Computed values

crystal & case & functional & remark & result \\
\hline
alpha-Al$_{2}$O$_{3}$ & Zr$_{Al}$-Hf$_{Al}$ complex, q = -2 & r²SCAN & such values missed their lab check & initial-state O 1s binding-energy shift from the perfect crystal (mean over 2 atoms 1.7 Å from the defect's centre) -1.64 eV; initial-state O 1s binding-energy shift from the perfect crystal (one atom 2.5 Å from the defect's centre) -0.93 eV; initial-state O 1s binding-energy shift from the perfect crystal (one atom 2.6 Å from the defect's centre) -1.43 eV; initial-state O 1s binding-energy shift from the perfect crystal (one atom 2.7 Å from the defect's centre, the lower in value of 2 sorts there) -1.15 eV; initial-state O 1s binding-energy shift from the perfect crystal (one atom 2.7 Å from the defect's centre, the higher in value of 2 sorts there) -1.02 eV; initial-state O 1s binding-energy shift from the perfect crystal (mean over 2 atoms 3.1 Å from the defect's centre) -1.15 eV \\
reaction Mo((CH3)3CN)2(N(CH3)2)2* → Mo((CH3)3CN)(N(CH3)2)2* + (CH3)3CN* on Si-terminated Mo3Si(110) & - & harmonic transition-state theory on rev-vdW-DF2 & this method missed its lab check on barriers; the barrier may be far too high, as the path may not begin at the reactant's lowest pose & log10 of the forward rate constant in s⁻¹ (200 °C) -2.6; log10 of the forward rate constant in s⁻¹ (300 °C) 0.0; log10 of the forward rate constant in s⁻¹ (400 °C) 1.8 \\
bare Rh(111) & band of the symmetric Rh-C stretch of CH3 bonded to three Rh (one mode per cell) at the reacting site after the step InMe3 → InMe2* + Me*, 1.0 nm² cell & rev-vdW-DF2 & not checked against measurements; the product may have lower forms & infrared intensity (per cell, field normal to the surface) 0.2 km/mol \\
fluorinated bixbyite Y2O3(111), with 3.1 bridging F per nm² & O atom (in C5HF6O2; bonded to C, and to Y of the surface; one of 2 alike) of reacted hexafluoroacetylacetone (enol) (split into C5HF6O2 (on Y) and H (on O)), coverage 0.52 per nm² & r2SCAN on r2SCAN+rVV10 geometries & other products may be lower & Bader charge of O (ground state) -1.23 e; range of the initial-state O 1s shifts over the like atoms (highest less lowest) 0.18 eV \\
gaseous SnH2(CO) & name: carbonyldihydridotin & binary-encounter-Bethe (BEB) theory on G0W0 levels//ωB97X-D3(BJ) & this method missed its lab check & peak total electron-impact ionization cross section 8.44 Å² \\
(101) surface of α-cristobalite SiO$_{2}$ with 4.9 Q³ silanols/nm² & band of the Si-O stretch of OH bonded to Si (2 modes per cell) at the reacting site after the step O-HfI3* + NH3 → O-HfI2(NH2)* + HI (earlier: HfI4 binds at O-H and loses I as HI), cell area 1.6 nm² & r2SCAN+rVV10 & such values missed their lab check in r2SCAN+rVV10; the product may have lower forms & harmonic wavenumber (intensity-weighted mean) 973 cm-1; harmonic wavenumber with D in place of H 964 cm-1 \\
an intermediate of the gas-phase ligand exchange MoBr4 + AlI3 → MoBr3I + AlBrI2 & triplet, with both the old and the new bonds & ωB97X-D3(BJ) & - & entropy at 298 K and 1 bar relative to the separated reactants -168.2 J/(mol K); total Hirshfeld charge on the first reactant's atoms -0.02 e; net spin population on the first reactant's atoms 1.97 \\
Al_Si near the SiO$_{2}$/Al$_{0.25}$Ga$_{0.75}$N polar-face interfaces & amorphous SiO$_{2}$ on Al$_{0.25}$Ga$_{0.75}$N(000$\bar{1}$) (N face), interface no. 2, 5.7 Å from the interface into the SiO$_{2}$, site with 4 O nearest neighbours & HSE & one site in one model; this method missed its lab check & vertical level above valence band of Al0.25Ga0.75N (charge 0 to -1) 2.13 eV; relaxation energy after the vertical transition (charge 0 to -1) 1.45 eV; mass-weighted displacement ΔQ between the charge states (0/-1) 2.9 amu^½ Å \\
rutile SnO$_{2}$ & Zn$_{Sn}$-Sb$_{Sn}$ complex, charge 0, spin 1/2, about Cs symmetry, nucleus: Sn with 6 O at 2.02 to 2.10 Å, 4.8 Å from the atom with the most spin, mean of 2 alike & r2SCAN on HSE06 geometries & - & net spin on the atom (in its Voronoi cell) 0.000 electrons \\
Si diffusion along the coincidence interface of Rh(111) with bcc Ta(110) & matched at 6:5 surface cells, rotated by 19.5°, Ta strained by -0.4% and -2.4% & RPBE & the same calculation in r2SCAN missed its lab check; an idealized interface; metastable, as the host can rebuild around the defect & energy of the pair of substitutional Si and a vacancy on Rh sites above the most stable state of Si there 1.03 eV \\
HfO$_{2}$ & O recoil, baddeleyite, monoclinic, a < b < c, β = 99°, PKA with 3 Hf nearest bonded neighbours, 192 atoms, 0 K, PKA [0.28 -0.91 -1], angle to a bonded-neighbour direction 45°, impact parameter 0.3 Å relative to the O atom 2.5 Å ahead, E$_{R}$ = 39.1 eV, single trajectory & r2SCAN molecular dynamics & the pseudopotentials are a few % off in the closest collision & distance of the struck atom from its site (at 2.59 fs) 0.56 Å; distance of the struck atom from its site (at 3.64 fs) 0.77 Å; distance of the struck atom from its site (at 5.83 fs) 1.18 Å; distance of the struck atom from its site (at 8.3 fs) 1.57 Å; distance of the struck atom from its site (at 12.83 fs) 2.02 Å; distance of the struck atom from its site (at 19 fs) 2.24 Å \\
c-In$_{2}$O$_{3}$ & Mg$_{In}$-Al$_{In}$ complex, charge 0, spin 1/2, on the In site with 6 O at a mean 2.18 Å and the In site with 6 O at a mean 2.19 Å, about C1 symmetry, nucleus: In with 6 O at 2.13 to 2.35 Å, 2.35 Å from the atom with the most spin & r2SCAN on HSE06 geometries & a lower, rearranged state exists & quadrupole coupling eQVzz/h of ¹¹⁵In 178 MHz; net spin on the atom (in its Voronoi cell) -0.005 electrons \\